First-principles data

WSe2(0001) [P6_3/mmc]/UN2(111) [Fm-3m] stack by r2SCAN+rVV10 with HSE06 band edges -> valence band lineup (film measured from the substrate) 0.740 eV, conduction band lineup (film measured from the substrate) 0.812 eV
BeO2H2(001) [P2_12_12_1]/CuI(10-10) [P6_3mc] stack by r2SCAN+rVV10 with HSE06 band edges -> valence band lineup (film measured from the substrate) -4.02 eV, conduction band lineup (film measured from the substrate) 0.994 eV
ZrO2(100) [P4_2/nmc]/MgGeN2(010) [Pna2_1] stack by r2SCAN+rVV10 with HSE06 band edges -> valence band lineup (film measured from the substrate) -1.92 eV, conduction band lineup (film measured from the substrate) -0.397 eV
WS2(0001) [P6_3/mmc]/BaHBr(001) [P4/nmm] stack by r2SCAN+rVV10 with HSE06 band edges -> valence band lineup (film measured from the substrate) 0.827 eV, conduction band lineup (film measured from the substrate) -1.75 eV
CsBr(110) [Pm-3m]/Si(111) [Fd-3m] stack, fit 4 by r2SCAN+rVV10 with HSE06 band edges -> valence band lineup (film measured from the substrate) -3.55 eV, conduction band lineup (film measured from the substrate) 0.896 eV
Ag2BaS2(0001) [P-3m1]/GeS(100) [Pnma] stack by r2SCAN+rVV10 with HSE06 band edges -> valence band lineup (film measured from the substrate) -0.0587 eV, conduction band lineup (film measured from the substrate) 0.239 eV
Li2CeP2(0001) [P-3m1]/Al2O3(0001) [R-3c] stack by r2SCAN+rVV10 with HSE06 band edges -> valence band lineup (film measured from the substrate) 2.79 eV, conduction band lineup (film measured from the substrate) -3.97 eV
SrTiO3(100) [Pm-3m]/BaTe3(001) [P-42_1m] stack by r2SCAN+rVV10 with HSE06 band edges -> valence band lineup (film measured from the substrate) -0.423 eV, conduction band lineup (film measured from the substrate) 1.53 eV
Fm-3m NaF(100) on Cmcm CsCuO(100) by r2SCAN+rVV10 with HSE06 band edges -> valence band lineup (film measured from the substrate) -4.87 eV, conduction band lineup (film measured from the substrate) 1.78 eV
Immm Na2PtO2(010) on P42/mnm MgSb2O6(100), fit 2 by r2SCAN+rVV10 with HSE06 band edges -> valence band lineup (film measured from the substrate) 2.70 eV, conduction band lineup (film measured from the substrate) 2.61 eV
MgB9N(0001) [R-3m]/SrCu2O2(100) [I4_1/amd] stack by r2SCAN+rVV10 with HSE06 band edges -> valence band lineup (film measured from the substrate) -0.0463 eV, conduction band lineup (film measured from the substrate) -0.786 eV
Na2S5(110) [Pnma]/GaAs(100) [F-43m] stack, fit 2 by r2SCAN+rVV10 with HSE06 band edges -> valence band lineup (film measured from the substrate) -1.08 eV, conduction band lineup (film measured from the substrate) 0.394 eV
Pcca BiGaO3(001) on P21/c La2Si2O7(011) by r2SCAN+rVV10 with HSE06 band edges -> valence band lineup (film measured from the substrate) 0.0590 eV, conduction band lineup (film measured from the substrate) -3.95 eV
SnTe(100) [Fm-3m]/MoTe2(0001) [P6_3/mmc] stack by r2SCAN+rVV10 with HSE06 band edges -> valence band lineup (film measured from the substrate) 0.947 eV, conduction band lineup (film measured from the substrate) -0.00745 eV
NaBr(110) [Fm-3m]/Cu2SiS3(010) [Cc] stack, fit 2 by r2SCAN+rVV10 with HSE06 band edges -> valence band lineup (film measured from the substrate) -2.70 eV, conduction band lineup (film measured from the substrate) 0.134 eV
InS(010) [Pnnm]/KPrTe2(10-14) [R-3m] stack, fit 2 by r2SCAN+rVV10 with HSE06 band edges (remark: 4f levels left out) -> valence band lineup (film measured from the substrate) -0.468 eV, conduction band lineup (film measured from the substrate) -0.182 eV